compound; space group; method; remark; elastic stiffness constant C44 [GPa]; ν_VRH; vL (polycrystal) [km s⁻¹]; transverse sound velocity vt of the polycrystalline aggregate [km s⁻¹]; ΘD (elastic) [K]
Zr2TiSi2; P4/mbm, No. 127; PET-MAD-S 1.6 (machine-learned potential); -; 106.0; 0.207; 6.666; 4.050; 511.1
VSnAsO6; P312, No. 149; PET-OMat-S (machine-learned potential); not the ground state; 96.33; 0.319; 6.723; 3.467; 520.9
Zr2TiNi; P4mm; MACE-MPA-0 (machine-learned potential); -; 38.20; 0.370; 4.716; 2.141; 273.1
In6Si5; R-3c, No. 167; PET-MAD-S 1.6 (machine-learned potential); -; 27.23; 0.296; 4.289; 2.308; 265.9
Ca2Ba2P2O; I4/mmm, No. 139; PET-OMAD-S (machine-learned potential); -; 20.92; 0.241; 4.704; 2.747; 310.5
Zn2Hg2Se3Te; P-4m2, No. 115; DFT (LDA); -; 21.69; 0.364; 3.433; 1.587; 179.6
Ge6S5Se; P-3m1, No. 164; DFT (PBEsol); -; 74.41; 0.202; 5.415; 3.309; 404.8
InPdCa2N; P4/mmm, No. 123; PET-OMat-S (machine-learned potential); -; 40.23; 0.284; 4.607; 2.532; 308.2